Calculated properties

According to optB86b-vdW on r²SCAN geometries, Sc migration by the vacancy mechanism in V2AlC [P63/mmc] (on Al's site, paired with a vacancy of Al) (remark: the same calculation in r2SCAN missed its lab check; an upper bound; diffusion in real samples may be far faster) has an activation energy of diffusion with equilibrium vacancies, referenced to bulk Al of 3.72 eV.
According to RPBE on r²SCAN geometries, vacancy-assisted Hf migration in C1 Ta2 [P-3m1] (substitutional on the Ta site, paired with a Ta vacancy, chemical potentials limited by the elemental phases or spontaneous vacancy formation, competing compounds neglected) (remark: the same calculation in r2SCAN missed its lab check; diffusion in real samples may be far faster) has an Ea for diffusion, equilibrium cv, Ta-rich of 8.30 eV and an Ea for diffusion, equilibrium cv, C-rich of 7.31 eV.
According to DFT-r2SCAN, vacancy-assisted Sb migration in C1 W1 [P-6m2] (substitutional on the C site, paired with a C vacancy, chemical potentials limited by the elemental phases or spontaneous vacancy formation, competing compounds neglected) (remark: this method missed its lab check; diffusion in real samples may be far faster) has an Ea for diffusion, equilibrium cv, W-rich of 6.07 eV and an Ea for diffusion, equilibrium cv, C-rich of 6.53 eV.
According to DFT-r2SCAN, vacancy-assisted Re migration in Si2 W1 [I4/mmm] (substitutional on the W site, paired with a W vacancy, chemical potentials limited by the elemental phases or spontaneous vacancy formation, competing compounds neglected) (remark: this method missed its lab check; may not be converged with the cell's size; a structure wasn't relaxed in its final electronic state; an upper bound; diffusion in real samples may be far faster) has an Ea for diffusion, equilibrium cv, W-rich of 10.24 eV and an Ea for diffusion, equilibrium cv, Si-rich of 9.31 eV.
At the PBEsol on r²SCAN geometries level, Cu migration by the vacancy mechanism in Ni2Al3 [P-3m1] (on Ni's site, paired with a vacancy of Ni, rich limits set by the pure elements or spontaneous vacancies, ignoring other compounds) (remark: the same calculation in r2SCAN missed its lab check; diffusion in real samples may be far faster) shows an Ea for diffusion, equilibrium cv, Ni-rich of 4.77 eV and an Ea for diffusion, equilibrium cv, Al-rich of 3.22 eV.
At the RPBE on r²SCAN geometries level, vacancy-assisted Pd migration in N1 V2 [P-31m] (substitutional on the V site, paired with a V vacancy, chemical potentials limited by the elemental phases or spontaneous vacancy formation, competing compounds neglected) (remark: the same calculation in r2SCAN missed its lab check; diffusion in real samples may be far faster) shows an Ea for diffusion, equilibrium cv, V-rich of 4.70 eV and an Ea for diffusion, equilibrium cv, N-rich of 3.43 eV.
At the DFT-r2SCAN level, vacancy-assisted Sb migration in Al3 Ti1 [I4/mmm] (substitutional on the Al site, paired with an Al vacancy, chemical potentials limited by the elemental phases or spontaneous vacancy formation, competing compounds neglected) (remark: this method missed its lab check; an upper bound; diffusion in real samples may be far faster) shows an Ea for diffusion, equilibrium cv, Ti-rich of 2.65 eV and an Ea for diffusion, equilibrium cv, Al-rich of 3.23 eV.
According to RPBE on r²SCAN geometries, vacancy-assisted Hf migration in W [Im-3m] (substitutional on the W site, paired with V_W) (remark: the same calculation in r2SCAN missed its lab check on differences between solutes) has an Ea for diffusion, equilibrium cv of 4.84 eV and a Q at fixed vacancy concentration of 1.60 eV.
According to RPBE on r²SCAN geometries, vacancy-assisted Os migration in Cu [Fm-3m] (substitutional on the Cu site, paired with V_Cu) (remark: the same calculation in r2SCAN missed its lab check on differences between solutes) has an Ea for diffusion, equilibrium cv of 2.39 eV and a Q at fixed vacancy concentration of 1.43 eV.
At the PBEsol on r²SCAN geometries level, Ta migration by the vacancy mechanism in TiSi [Pnma] (on Ti's site, paired with a vacancy of Ti, axes b < c < a, rich limits set by the pure elements or spontaneous vacancies, ignoring other compounds) (remark: the same calculation in r2SCAN missed its lab check; diffusion in real samples may be far faster) shows an Ea for diffusion, equilibrium cv, Ti-rich of 7.34 eV and an Ea for diffusion, equilibrium cv, Si-rich of 5.63 eV.
According to DFT-r2SCAN, vacancy-assisted Ca migration in Hf1 N1 [Fm-3m] (substitutional on the Hf site, paired with a Hf vacancy, chemical potentials limited by the elemental phases or spontaneous vacancy formation, competing compounds neglected) (remark: this method missed its lab check; diffusion in real samples may be far faster) has an Ea for diffusion, equilibrium cv, Hf-rich of 5.62 eV and an Ea for diffusion, equilibrium cv, N-rich of 4.73 eV.
According to RPBE on r²SCAN geometries, vacancy-assisted Be migration in Al1 Os1 [Pm-3m] (substitutional on the Al site, paired with an Al vacancy, chemical potentials limited by the elemental phases or spontaneous vacancy formation, competing compounds neglected) (remark: the same calculation in r2SCAN missed its lab check; an upper bound; diffusion in real samples may be far faster) has an Ea for diffusion, equilibrium cv, Os-rich of 5.37 eV and an Ea for diffusion, equilibrium cv, Al-rich of 6.10 eV.
At the PBEsol on r²SCAN geometries level, vacancy-assisted vanadium migration in Al1 Sc1 [Pm-3m] (substitutional on the Al site, paired with an Al vacancy, chemical potentials limited by the elemental phases or spontaneous vacancy formation, competing compounds neglected) (remark: the same calculation in r2SCAN missed its lab check; the whole cell distorts, so it may depend on the cell's size; an upper bound; diffusion in real samples may be far faster) shows an Ea for diffusion, equilibrium cv, Sc-rich of 3.39 eV and an Ea for diffusion, equilibrium cv, Al-rich of 4.32 eV.
According to RPBE on r²SCAN geometries, vacancy-assisted Mn migration in Pd2 Si1 [P-62m] (substitutional on the Pd site, paired with a Pd vacancy, chemical potentials limited by the elemental phases or spontaneous vacancy formation, competing compounds neglected) (remark: the same calculation in r2SCAN missed its lab check; diffusion in real samples may be far faster) has an Ea for diffusion, equilibrium cv, Pd-rich of 2.41 eV and an Ea for diffusion, equilibrium cv, Si-rich of 1.42 eV.
At the optB86b-vdW on r²SCAN geometries level, vacancy-assisted W migration in Ru1 Si1 [Pm-3m] (substitutional on the Ru site, paired with a Ru vacancy, chemical potentials limited by the elemental phases or spontaneous vacancy formation, competing compounds neglected) (remark: the same calculation in r2SCAN missed its lab check; may not be converged with the cell's size; diffusion in real samples may be far faster) shows an Ea for diffusion, equilibrium cv, Ru-rich of 4.91 eV and an Ea for diffusion, equilibrium cv, Si-rich of 4.31 eV.
According to optB86b-vdW on r²SCAN geometries, vacancy-assisted La migration in B2 Hf1 [P6/mmm] (substitutional on the Hf site, paired with a Hf vacancy, chemical potentials limited by the elemental phases or spontaneous vacancy formation, competing compounds neglected) (remark: the same calculation in r2SCAN missed its lab check; may not be converged with the cell's size; diffusion in real samples may be far faster) has an Ea for diffusion, equilibrium cv, Hf-rich of 10.99 eV and an Ea for diffusion, equilibrium cv, B-rich of 7.87 eV.